Simulation summary

We ran r2SCAN+SOC on Bi2Y4S9 (P-3c1) and found that its valence spin splitting is 0.00 meV, its valence spin splitting coefficient α is 0.00 eV Å, its conduction spin splitting is 0.00 meV and its conduction spin splitting coefficient α is 0.00 eV Å.
We ran r2SCAN meta-GGA on GaSrPO (P63mc) and found that its hole mass (in the ab plane) is 0.43 m_e and its hole mass (along c) is 3.1 m_e.
When C7H14O6 (C2) is calculated with r2SCAN+rVV10 shifted to the HSE06 gap, the onset of direct absorption at 1 per μm is 6.81 eV, the computed onset above band gap is 0.18 eV, the onset of direct absorption at 10 per μm is 8.33 eV, the direct absorption at 589 nm is 0.00 per μm and the efficiency of an ideal solar cell 0.5 μm thick by direct absorption is 0.0 %.
We ran r2SCAN+U on Cr2MnNa2O6 (C2/m) and found that its field gradient Vzz (Na) is -1.24 ×10²¹ V/m², its field gradient's asymmetry (Na) is 0.03, its quadrupole coupling size (Na) is 3.11 MHz, its highest NQR line (Na) is 1.56 MHz, its field gradient Vzz (Mn) is -1.63 ×10²¹ V/m² and its field gradient's asymmetry (Mn) is 0.83.
We ran r2SCAN meta-GGA on Ga4IrNiSr2 (Amm2) and found that its field gradient Vzz (Ni) is -2.35 ×10²¹ V/m², its field gradient's asymmetry (Ni) is 0.85, its quadrupole coupling size (Ni) is 9.22 MHz and its highest NQR line (Ni) is 5.14 MHz.
When Li4P2O7 (P21/c) is calculated with r2SCAN meta-GGA, the elastic constant (C11) is 112 GPa, the elastic constant (C12) is 28.6 GPa, the elastic constant (C13) is 51.8 GPa, the elastic constant (C22) is 90.7 GPa, the elastic constant (C23) is 34.9 GPa and the elastic constant (C33) is 121 GPa.
When α-CuAgPO4 is calculated with r2SCAN meta-GGA, the electrons per atom (filled shells, O 2p) is 5.1 and the band centre from the valence band top (filled shells, O 2p) is -4.12 eV.
When InCuMgY (F-43m) is calculated with r2SCAN meta-GGA, the reflectance (450 nm) is 54 %, the reflectance (550 nm) is 45 %, the reflectance (633 nm) is 42 % and the reflectance (650 nm) is 42 %.